When BiCl5 [P63/mmc] is calculated with HSE06+D3, the theoretical energy band gap is 1.8 eV. We ran DFT-PBEsol on K2LiAgBr2Cl2 [Pmm2] and found that its theoretical energy band gap is 2.2 eV.